- ZnNa2GeS4 in I-4: HSE06 hybrid DFT calculated energy gap 3.6 eV
- MgSc2GeC in P4/mmm: r2SCAN meta-GGA bulk modulus 103 GPa